* Mg2AgCl5 [Cmcm]: PBEsol electron effective mass m* 0.42 m_0
* Ag3GeF7 [R3m]: HSE06 electron effective mass m* 0.48 m_0
* CSe2 [Pbcn]: HSE06+D3 (remark: doubtful) electron effective mass m* 1.25 m_0
* Na3Ba3Sb2Bi [P-62m], P = 3 GPa: PBEsol electron effective mass m* 0.20 m_0
* Br3F [Cmc21]: GLLB-SC electron effective mass m* 1.14 m_0
* C8H6S2 [P21/c], -0.75% uniaxial strain along [001]: r²SCAN+D3(BJ) (remark: doubtful) electron effective mass m* 2.88 m_0
* Cd6Be2Se5Te3 [P3m1]: r2SCAN electron effective mass m* 0.12 m_0
* Sr4Ga6O12S [I-43m], +1.5% biaxial strain in the (001) plane: PBEsol electron effective mass m* 0.40 m_0
* C2H6N4Se2 [P2_1/c]: BEEF-vdW (remark: doubtful) electron effective mass m* 5.26 m_0
* orthorhombic SnS [Pnma], +1.6% (001) biaxial strain, out-of-plane dimension fixed: LAK electron effective mass m* 0.31 m_0 [experimental value: unstrained SnS (Pnma): electron mass 0.45 m_e (density-of-states, approximate)]
* Be2SSe [I-42d], -3% (100) biaxial strain, out-of-plane dimension fixed: r2SCAN (remark: doubtful) electron effective mass m* 0.35 m_0
* Os2Sb2TeS [P-1], -2.4% uniaxial strain parallel to [010]: PBEsol electron effective mass m* 0.49 m_0